Computed values

| compound | space group | system | method | volume [Å³/atom] |
|---|---|---|---|---|
| HfSnS4 | Pmn21 | at 20 GPa | revTPSS | 18.4 |